* silanol-terminated SiO2 (α-cristobalite, (101) face) with 4.9 single ≡Si–OH sites per nm², N atom (in C7H12HfNO2; bonded to 2 C and Hf; accepting an H bond from O) of the adsorbed product of the step O-Hf(C5H5)(NMe2)2* + H2O2 → O-Hf(C5H5)(NMe2)(OOH)* + HNMe2 (earlier: HfCp(NMe2)3 binds at O-H and loses NMe2 as HNMe2), surface coverage 0.61 nm⁻²: r2SCAN+rVV10 (remark: the product may have lower forms) N–C bond length 1.46 Å, N–Hf bond length 2.08 Å, H···A distance as acceptor A in O–H···A 1.94 Å, height h above the top non-H atom of the adsorbate-free slab 2.3 Å